HSE06 ΔSCF on r2SCAN+rVV10 geometries predicts that an F atom (bonded to B) of intact adsorbed BF3 on surface-fluorinated monoclinic HfO2(001) bearing 7.6 bridging fluorine atoms per square nanometer (surface concentration Γ = 0.95 nm⁻²) (remark: not checked against measurements; one of several forms of this termination; the surface is metastable, as it has a lower form) has a core-level F 1s binding-energy shift (relative to F bonded to B in gaseous BF3) of -2.84 eV.
HSE06 ΔSCF on r2SCAN+rVV10 geometries predicts that an F atom (bonded to Ta; accepting an H bond from N; one of 5 alike) of intact adsorbed TaF5 on β-Si3N4(0001) surface with 6.0 NH2 and 6.0 NH groups per nm² (surface concentration Γ = 0.67 nm⁻²) (remark: not checked against measurements) has a core-level F 1s binding-energy shift (relative to F bonded to Ta in gaseous TaF5, a mean over 5 such atoms) of -3.50 eV.